Simulation summary

- 2H-WSe₂, Mo atom occupying a W lattice site, 2H polytype, at the measured lattice, charge 0, atom: W with 6 Se at 2.52 to 2.53 Å, 3.3 Å from the defect: PBEsol ΔSCF on r2SCAN geometries (remark: such values missed their lab check, which had only other elements) W 4f core-level binding energy shift from the defect-free crystal 0.01 eV